Calculated properties

## H solute at the (11$\bar{2}$2)[1$\bar{1}$00] symmetrical tilt grain boundary in hcp Ru, one solute atom per 0.95 nm²
r²SCAN results
remark: this method missed its lab check
segregation energy from an interstitial site in bulk Ru (negative if bound) (most stable site): -0.10 eV

## C segregant at the Ti-terminated Ru(0001)/TiN(111) coincidence interface, most stable interstitial site, one solute atom per 1.01 nm², matched at 16:13 surface cells, rotated by 13.9°, TiN strained by 0.3% and 0.3%
r²SCAN results
remark: not checked against measurements; an idealized interface, with no sites tried inside the TiN
segregation energy from an interstitial site in bulk Ru (negative if bound): -2.03 eV